First-principles data

Task: estimate the rVV10 result for TiMnSe4 (C2/m, no. 12).
Answer: bulk elastic modulus 34 GPa

Task: estimate the rev-vdW-DF2 result for Al5PAs3Sb (Imm2) (on the lattice of Ga5PAs3Sb) (remark: doubtful).
Answer: me* 0.36 m_e